At the HSE06 level, the Li_i-Ca_Hf complex in baddeleyite-type HfO2 (charge 0, spin 1/2, about C1 symmetry, nucleus: O with 3 Hf at 2.11 to 2.15 Å and 1 O at 2.29 Å, 2.29 Å from the atom with the most spin) (remark: this charge is never the stable one) shows an oxygen-17 hyperfine interaction tensor eigenvalue closest to zero of 4.75 MHz, an oxygen-17 hyperfine interaction tensor eigenvalue with the middle absolute value of 5.77 MHz, a largest-magnitude principal value of the ¹⁷O hyperfine tensor of -182 MHz and a core contribution to the ¹⁷O Fermi contact term of 53.3 MHz.
According to HSE06, the Sc_Zr-C_O complex in monoclinic ZrO2 (P21/c, #14) (charge +1, spin 1, on the O site with 3 Zr at a mean 2.09 Å, about C1 symmetry, nucleus: O with 4 Zr at 2.12 to 2.33 Å, 2.59 Å from the atom with the most spin) has an oxygen-17 hyperfine interaction tensor eigenvalue closest to zero of -8.44 MHz, an oxygen-17 hyperfine interaction tensor eigenvalue with the middle absolute value of -8.59 MHz, a largest-magnitude principal value of the ¹⁷O hyperfine tensor of -16.8 MHz and a core contribution to the ¹⁷O Fermi contact term of 1.84 MHz.
According to HSE06, interstitial Ag in alpha-Al2O3 (R-3c) (charge 0, spin 1/2, about C3 symmetry, nucleus: O with 4 Al at 1.78 to 2.10 Å, 1.78 Å from the atom with the most spin, mean of 3 alike) (remark: this charge is never the stable one) has an oxygen-17 hyperfine interaction tensor eigenvalue closest to zero of -30.2 MHz, an oxygen-17 hyperfine interaction tensor eigenvalue with the middle absolute value of -30.4 MHz, a largest-magnitude principal value of the ¹⁷O hyperfine tensor of -39.9 MHz and a core contribution to the ¹⁷O Fermi contact term of 1.74 MHz.
According to HSE06, the Ta_Hf-Sr_Hf complex in ordered Hf0.5Zr0.5O2 (Pc, #7) (polar orthorhombic phase, Hf and Zr in alternate (001) planes, charge 0, spin 1/2, about C1 symmetry, nucleus: O with 1 O at 2.08 Å, 2 Zr at 2.20 to 2.33 Å and 2 Hf at 2.21 to 2.24 Å, 2.08 Å from the atom with the most spin) (remark: this charge is never the stable one) has an oxygen-17 hyperfine interaction tensor eigenvalue closest to zero of -15.4 MHz, an oxygen-17 hyperfine interaction tensor eigenvalue with the middle absolute value of -15.9 MHz, a largest-magnitude principal value of the ¹⁷O hyperfine tensor of -193 MHz and a core contribution to the ¹⁷O Fermi contact term of 50.5 MHz.